* Hf2ZrO6 [Immm]: PBE formation energy -3.45 eV per atom